{"compound": "Ho2Re2C3", "space_group": "C2/m", "method": "r²SCAN", "density [g/cm³]": 12.50, "energy above competing phases [meV/atom]": -20, "states at Fermi level [per eV per atom]": 0.33}